DFT results

| Compound | Space group | Theory | Result | experiment |
|---|---|---|---|---|
| tetragonal LiGd3W3SiO16 | P-4 | r2SCAN meta-GGA | volumetric mass density 7.30 g/cm³; decomposition energy ΔE_d (compound minus competing phases) 3 meV per atom; energy of cohesion 6.61 eV atom⁻¹ | - |
| orthorhombic ordered AuIn0.5Al0.5Te2 | I222 | r2SCAN meta-GGA | volumetric mass density 6.71 g/cm³; decomposition energy ΔE_d (compound minus competing phases) 8 meV per atom; energy of cohesion 3.09 eV atom⁻¹ | - |
| tetragonal PaSn4 | P4/mmm | DFT (PBEsol) | volumetric mass density 9.33 g/cm³; decomposition energy ΔE_d (compound minus competing phases) 29 meV per atom; density of states at the Fermi level 0.82 per eV per atom | - |
| monoclinic ScHf2Ta3C6 | C2/m | r2SCAN meta-GGA | volumetric mass density 12.03 g/cm³; decomposition energy ΔE_d (compound minus competing phases) -6 meV per atom; energy of cohesion 8.11 eV atom⁻¹; density of states at the Fermi level 0.22 per eV per atom | - |
| Lu2Ir5InB2 | P4/mbm | DFT (PBEsol) | volumetric mass density 16.69 g/cm³; decomposition energy ΔE_d (compound minus competing phases) -51 meV per atom; density of states at the Fermi level 0.22 per eV per atom | - |
| inverse trirutile V2WO6 | - | r2SCAN+U | volumetric mass density 6.61 g/cm³; decomposition energy ΔE_d (compound minus competing phases) -35 meV per atom | density = 6560 kg/m³, or 6.56 g/cm³ |
| orthorhombic CuBe2BS4 | Pmn2_1 | DFT (PBEsol) | volumetric mass density 3.27 g/cm³; decomposition energy ΔE_d (compound minus competing phases) 1 meV per atom | - |
| triclinic CsSbO(OH)4 | P-1 | r2SCAN meta-GGA | volumetric mass density 4.08 g/cm³; decomposition energy ΔE_d (compound minus competing phases) -31 meV per atom; energy of cohesion 3.82 eV atom⁻¹ | - |